DFT results

- Zn7S4Te3 (R3m), Se atom occupying a Te lattice site (SeTe) (site 1 of 3), 1 of 9 replaced: r2SCANh+SOC calculated widest DOS gap near the Fermi level EF 0.959 eV, calculated HOMO-LUMO gap 0.959 eV
- Mn5Te6 (R-3): HSE06 (remark: doubtful: it relaxed to a cell whose proportions differ from the given one's by over 8%) total magnetic moment per atom 2.09 μB/atom
- CsMgTlCl6 (cesium magnesium thallium chloride) (P312), (11-20) surface, film thickness 9.9 Å: HISS+SOC electron affinity 4.71 eV
- Rh-Pt-Ni compound RhPtNi2 (P4mm), (1 1 0) surface, film thickness 7.5 Å: mBEEF (remark: doubtful) WF 5.10 eV
- Al4N3P(11-20) surface (P3m1), film thickness 6.5 Å: PBEsol surface formation energy 1.09 J m-2
- Mn3Ge (manganese germanide) (Pm-3m), Au atom occupying a Ge lattice site (AuGe), 1 of 8 replaced: HSE06 DOS within ~0.4 eV of EF 0.418 states/eV per atom, spin polarization near EF -47.47 %, total magnetization of the cell 78.31 μB, highest spin moment of any atom 3.450 μB
- VSCl (C2/m), two-dimensional structure, number of layers: 1: optPBE-vdW total magnetic moment per atom 0.67 μB/atom
- Y2SiGeO7 (P43): HSE06 V/N 12.6 Å^3/atom
- Ti-Pt-Cu compound TiPt2Cu (I4/mmm), (1 0 0) surface, film thickness 7.8 Å: r2SCAN WF 4.86 eV
- HfSnSe4 (hafnium tin selenide) (P-3m1), Br atom occupying a Se lattice site (BrSe) (next to 3 Sn), 1 of 16 replaced: r2SCAN+D3(BJ) a 3.798 Å, lattice parameter c 12.51 Å, average distance from the impurity site to the 3 nearest atoms 2.893 Å, change in average atomic volume 1.268 %
- Hf4S4SeTe3 (P1), P atom occupying a Te lattice site (PTe) (site 3 of 3), 1 of 6 replaced: MACE-MPA-0 (machine-learned potential) (remark: doubtful: it includes the strain energy of another functional's geometry) substitution energy 0.80 eV
- Ta-W-Mo compound TaWMo4 (Cmmm), (1 0 0) surface, film thickness 6.7 Å: r2SCAN WF 4.73 eV
- ordered Cd0.5Zn0.5S(0 1 0) surface (Pmc21), film thickness 6.9 Å: HSE06 average nearest-neighbour interatomic distance 2.375 Å, vertical distance between the film's topmost and bottommost nuclei 4.878 Å, closest atom–atom distance 2.338 Å
- Sc-Co-In compound Sc3Co2In4 (P-6), neutral Co on the Sc site (CoSc), 27-atom supercell: r2SCAN DOS within ~0.4 eV of EF 0.550 states/eV per atom, spin polarization near EF -17.34 %, total magnetization of the cell 4.944 μB, highest spin moment of any atom 1.932 μB
- RhPt2Zn (I4/mmm), (100) surface, 3.8 Å film: HSEsol calculated bandgap energy 0.00 eV
- La2Yb2Se5S (Cm): MACE-MPA-0 (machine-learned potential) (remark: doubtful: it relaxed to a cell whose proportions differ from the given one's by over 8%) enthalpy of formation -1.76 eV atom⁻¹
- RbSnInCl6 (rubidium tin indium chloride) (P312): optB88-vdW (remark: doubtful: it includes the strain energy of another functional's geometry) enthalpy of formation -1.54 eV atom⁻¹
- Hf2ZrSnS8 (C2/m), sheet, 1 layer: HSE06+D3(BJ) electron effective mass m* 0.37 m₀
- ScCuSSe(1 1 0) surface (C2/m), film thickness 10.7 Å: HSEsol (remark: doubtful: it includes the strain energy of another functional's geometry) surface formation energy 0.70 J m-2
- InSn2Te3 (indium tin telluride) (P-3m1): LDA DOS within ~0.2 eV of EF 0.430 states/eV per atom
- Pd2Te2SeS (P3m1), two-dimensional structure, 2 ML: r2SCAN+D3(BJ) DOS within ~0.2 eV of EF 0.410 states/eV per atom
- Mn-Fe-Ni compound MnFe2Ni2 (P4/mmm), (1 1 0) surface, film thickness 3.5 Å: PBEsol surface formation energy 2.75 J m-2
- YCuMnTe3 (Cmcm), sheet, 2 layers: PBEsol+DMFT largest long-lived d-shell local moment in the paramagnetic state 4.189 μB, instantaneous d-shell moment (maximum over sites) 4.248 μB
- Ni-Zn compound NiZn6 (Cmcm), neutral Zn vacancy defect (VZn) (next to 2 Ni and 7 Zn), supercell size: 28 atoms, chemical potential limit: Ni-rich: HSE06 (remark: doubtful: it includes the strain energy of another functional's geometry) formation energy E_f 1.19 eV